Computed values

formula & space group & system & functional & remark & result \\
\hline
Y3Sc2Al2N7 & R3m & S substituting for N (site 2 of 7), 1 in 21 & GGA-PBEsol & doubtful & total spin magnetic moment of the cell 0.001 μB; maximum local spin moment 0.000 μB \\
ordered Ba₀.₅Sr₀.₅Si₂ & C222₁, no. 20 & (110) facet, 13.3 Å slab & GGA-PBE & - & work function Φ 3.42 eV \\